Formula & Space group & System & Method & Remark & Formation energy [eV] \\
\hline
titanium gallium arsenide (Ti10Ga3As3) & P-62m, No. 189 & neutral point defect Ti_i, 48-atom cell, from the pure elements & HSE & doubtful: it includes the strain energy of another functional's geometry & 3.01 \\